Computed values

According to HSE06, an Ag<sub>Ti</sub> center in cubic perovskite SrTiO<sub>3</sub> has a shortest Ag–O bond length, q = -3 of 2.18 Å and an off-center distance of the Ag dopant, charge state -3 of 0.10 Å.